{"compound": "LiMn3O2F6", "space_group": "P2_1/c", "method": "PBE+U", "net magnetic moment μ [Bohr magnetons per atom]": 1.0}
{"compound": "BaSrTiSnO6", "space_group": "Pmmm", "system": "-1.2% biaxial strain in the (100) plane", "method": "PET-MAD-S 1.6 (machine-learned potential)", "atomic volume [Å3/atom]": 13}